Simulation summary

dissociative electron attachment to gas-phase NH2OH forming OH⁻ and NH2, parent molecule: hydroxylamine by ωB97M-V//ωB97X-D3(BJ) (remark: not checked against measurements) => thermodynamic threshold energy at 0 K 0.97 eV
the gas-phase dissociative ionization e⁻ + HfCpMe → HfMe⁺ + Cp + 2 e⁻ by CCSD(T)//ωB97X-D3(BJ) (remark: not checked against measurements) => thermodynamic threshold energy at 0 K 10.82 eV
the gas-phase dissociative electron attachment e⁻ + ScCl3(CO) → ScCl2(CO)⁻ + Cl by ωB97M-V//ωB97X-D3(BJ) (remark: not checked against measurements; a ground state's spin is unsure) => thermodynamic threshold energy at 0 K 3.44 eV
the gas-phase ion-pair formation e⁻ + SiCl3(OiPr) → SiCl2(OiPr)⁺ + Cl⁻ + e⁻ by ωB97M-V//ωB97X-D3(BJ) (remark: not checked against measurements) => thermodynamic threshold energy at 0 K 8.26 eV
gas-phase dissociative ionization e⁻ + RhCp(CNMe) → Rh(CNMe)⁺ + Cp + 2 e⁻, CNMe: methyl isocyanide by ωB97M-V//ωB97X-D3(BJ) (remark: not checked against measurements; a ground state's spin is unsure) => thermodynamic threshold energy at 0 K 9.27 eV
gas-phase ion-pair formation e⁻ + MeNHNH2 → CH3NHNH⁺ + H⁻ + e⁻, parent molecule: methylhydrazine by ωB97M-V//ωB97X-D3(BJ) (remark: not checked against measurements) => thermodynamic threshold energy at 0 K 9.62 eV
appearance of Br⁺ from gaseous MoBr(CO)2 under electron impact (co-products: Mo(CO)2 + 2 e⁻) by r2SCAN-D4//ωB97X-D3(BJ) (remark: not checked against measurements; a ground state's spin is unsure) => thermodynamic threshold energy at 0 K 15.56 eV
gas-phase dissociative electron attachment e⁻ + SnCl2(NMe2) → SnCl(NMe2) + Cl⁻ by r2SCAN-D4//ωB97X-D3(BJ) (remark: not checked against measurements) => thermodynamic threshold energy at 0 K -1.14 eV
the gas-phase dissociative electron attachment e⁻ + C2F5CH2OH → CF3CFCH2OH⁻ + F, parent molecule: 2,2,3,3,3-pentafluoro-1-propanol by r2SCAN-D4//ωB97X-D3(BJ) (remark: not checked against measurements) => thermodynamic threshold energy at 0 K 3.20 eV
dipolar dissociation (DD) channel e⁻ + PO2(OH) → [OH]⁻ + [PO2]⁺ + e⁻ (gas phase) by r2SCAN-D4//ωB97X-D3(BJ) (remark: not checked against measurements) => thermodynamic threshold energy at 0 K 13.60 eV
dipolar dissociation (DD) channel e⁻ + SiF2(OH) → [OH]⁻ + [SiF2]⁺ + e⁻ (gas phase) by r2SCAN-D4//ωB97X-D3(BJ) (remark: not checked against measurements) => thermodynamic threshold energy at 0 K 12.47 eV
electron-attachment-induced cleavage of vapor-phase FeH2(CO)2 into neutral FeH(CO)2 and the atomic hydrogen anion by ωB97M-V//ωB97X-D3(BJ) (remark: not checked against measurements; a ground state's spin is unsure) => thermodynamic threshold energy at 0 K 1.73 eV
the gas-phase dissociative ionization e⁻ + InH3(NHMe2) → InH2(NHMe2) + H⁺ + 2 e⁻ by B2GP-PLYP-D3(BJ)//ωB97X-D3(BJ) (remark: not checked against measurements) => thermodynamic threshold energy at 0 K 16.68 eV
dissociative electron ionisation of isolated InCl2(NSi2H6) (products: InCl2, rearranged NSi2H6⁺, 2 e⁻) by ωB97M-V//ωB97X-D3(BJ) (remark: not checked against measurements) => thermodynamic threshold energy at 0 K 8.96 eV
AsH2⁻ formation by dissociative electron capture in gaseous AsH2(vinyl) with loss of a C2H3 radical by PBE0-D3(BJ)//ωB97X-D3(BJ) (remark: not checked against measurements) => thermodynamic threshold energy at 0 K 1.82 eV
gas-phase dissociative electron attachment e⁻ + Ta(NMe2)4 → Ta(NMe2)3⁻ + NMe2 by r2SCAN-D4//ωB97X-D3(BJ) (remark: not checked against measurements) => thermodynamic threshold energy at 0 K 3.48 eV